DFT results

crystal, space group, system, theory, remark, surface energy [J m-2], lab value
HfTiSi2, Pmc21, "(010) surface, 5.1 Å film", PET-MAD-S 1.6 (machine-learned potential), -, 2.46, -
LiZn(110) surface, Pm3̄m, 8.6 Å film, PBE, doubtful: it includes the strain energy of another functional's geometry, 0.58, -
CoAgAl(112̄0) surface, P3m1, 5.6 Å film, MACE-MPA-0 (machine-learned potential), -, 1.14, -
L10 PdPt(110) surface, -, 17.5 Å film, r2SCAN, -, 1.89, -
Li₅Al₄(101̄0) surface, P3̄m1, 15.4 Å film, SevenNet-0 (machine-learned potential), -, 0.77, -
WP, P63mc, "(10-10) surface, 5.2 Å film", PBEsol, -, 1.31, -
SiO₂(100) surface, I4₁/amd, 5.3 Å film, LDA, doubtful: it includes the strain energy of another functional's geometry, 1.64, SiO2 (phase not stated): mean surface energy = 0.287 J/m²
HgIn(112̄0) surface, R3̄m, 7.4 Å film, PET-OMat-S (machine-learned potential), -, 0.29, -
GeSiO₄(010) surface, Cmmm, 12.3 Å film, PBE, -, 0.90, -
AuPb₂Sn₂(100) surface, Aea2, 13.9 Å film, PBEsol, -, 0.66, -
TiMoN2, P-3m1, "(10-10) surface, 7.4 Å film", PBEsol, -, 2.31, -
MgAlB₄(100) surface, Immm, 7.6 Å film, LDA, doubtful: it includes the strain energy of another functional's geometry, 2.86, -
InAl4P2As3, R3m, "(11-20) surface, 8.0 Å film", PBE, doubtful: it includes the strain energy of another functional's geometry, 0.65, -
BaMg2, P63/mmc, "(10-10) surface, 16.8 Å film", LDA, -, 0.56, -
cubic SiP₂(001) surface, -, 11.4 Å film, MS2, doubtful: it includes the strain energy of another functional's geometry, 0.65, -
LaIrSi₃(100) surface, I4mm, 6.4 Å film, r2SCAN+rVV10, doubtful: it includes the strain energy of another functional's geometry, 1.50, -
wurtzite InSb(101̄0) surface, P6₃mc, 12.2 Å film, PBE, -, 0.31, -
LiInO2, I41/amd, "(100) surface, 6.5 Å film", r2SCAN, -, 0.89, -
IrCo(112̄0) surface, R3̄m, 7.8 Å film, PBE, doubtful: it includes the strain energy of another functional's geometry, 2.94, -
TaNb₂N₃(010) surface, Amm2, 7.3 Å film, MACE-MPA-0 (machine-learned potential), -, 2.48, -
CdZnO₂(100) surface, Pmn2₁, 6.8 Å film, SevenNet-l3i5 (machine-learned potential), -, 0.68, -
TiIrSi₂(010) surface, Pmc2₁, 9.3 Å film, PBE, -, 1.54, -
Hg₂ZnTe₃(010) surface, Imm2, 6.9 Å film, rSCAN, doubtful: it includes the strain energy of another functional's geometry, 0.18, -
hexagonal Na₃P(0001) surface, -, 4.4 Å film, LDA, -, 0.45, -